Calculated properties

| crystal | case | theory | calculated widest gap near the Fermi level [eV] | calculated gap between filled and empty levels [eV] |
|---|---|---|---|---|
| ilmenite-type zinc metagermanate | magnesium-on-zinc substitution, 1 in 8 | HSE06@PBE | 4.028 | 4.028 |